At the rVV10 level, monoclinic SnGeSb4Se4Te4 (Cm) shows a GeSb2Se2Te2–SnSb2Se2Te2 mixing energy (R3m endmembers as reference) of 0.729 meV/atom.